First-principles data

At the DFT-PBEsol level, ZrVN2 (Imm2) shows a density ρ of 6.833 g cm⁻³, an average nearest-neighbour interatomic distance of 2.128 Å, a cell parameter a of 2.919 Å, a cell parameter along the b axis of 5.562 Å, a cell parameter along the c axis of 5.094 Å and a mean Zr-site bond distance (CN = 6) of 2.208 Å. At the DFT-PBE level, an ultrathin sheet of CoCl2 (+3.6% biaxial strain in its plane) shows an average nearest-neighbour interatomic distance of 2.474 Å, a thickness d from the bottommost to the topmost atom of 2.539 Å, a distance from cobalt to the closest atom in its first coordination shell of 2.474 Å and a maximum first-shell bond length around cobalt of 2.474 Å. At the DFT (LDA) level, KCs3BrICl2 (P4/mmm) shows a calculated bandgap energy of 3.8 eV. At the DFT (LDA) level, HgSn2ZnO4 (P4mm) (remark: doubtful: the gap is so narrow that the bands may be crossed or inverted) shows a calculated bandgap energy of 0.1 eV. At the LAK level, LuScO3 (P3m1) shows a formation energy per atom of -3.8 eV/atom. At the DFT-PBEsol level, Sr3ZrTi2O9 (P-3m1) (+2.25% shear strain between [11-20] and [0001]) shows an E(ε) − E(0) of 2.315 meV/atom and a shear stress of 2.625 GPa. According to SevenNet-0 (machine-learned potential), TaNbC2 (P-6) has a wavenumber of the lowest-lying optical phonon at the Brillouin zone centre (negative if imaginary) of 71.71 1/cm. According to DFT-PBEsol, Pb2BiVO6 (P4/mmm) (remark: not the ground state; doubtful) has a maximum local spin moment of 0.699 μB. At the revPBE level, ScGaAs2O8 (P-4) shows a calculated bandgap energy of 3.9 eV. At the SevenNet-0 (machine-learned potential) level, InGaAlAs3 (P3m1) (+1.5% uniaxial strain along [11-20]) shows a volume of 26 Å^3/atom. At the DFT-PBEsol level, CuInO2 (P3m1) shows a formation energy per atom of -0.9 eV/atom. Experiment gives WS2 (P63/mmc) a band gap of 1.35 eV (layer-type). According to GW (G0W0 from PBEsol), tungstenite (WS2) (P63/mmc) has a calculated bandgap energy of 1.4 eV. According to AM05, NbAl5 (P6322) (-0.8% uniaxial strain along [0001]) has an E(ε) − E(0) of 0.384 meV/atom and a uniaxial stress σ (positive in tension) of -1.168 GPa. At the DFT-PBE level, Sn3Pb3Si2 (P3m1) (+2% uniaxial strain along [1-100]) shows an E(ε) − E(0) of 2.116 meV/atom and a uniaxial stress σ (positive in tension) of 0.946 GPa. At the DFT-PBEsol level, an ultrathin sheet of TaMoS4 shows a cell parameter a of 3.232 Å, a cell parameter along the b axis of 5.607 Å, an average nearest-neighbour interatomic distance of 2.414 Å, a thickness d from the bottommost to the topmost atom of 3.113 Å, a distance from sulfur to the closest atom in its first coordination shell of 2.410 Å and a maximum first-shell bond length around sulfur of 2.450 Å. According to PET-MAD-S 1.6 (machine-learned potential), Ga6PAs2Sb3 (Pm) (+1.5% uniaxial strain along [001]) has a volume of 25 Å^3/atom.